1. Bi2 Mg4 O9 (R-3c, no. 167): r2SCAN magnetization M 0.00 μB/atom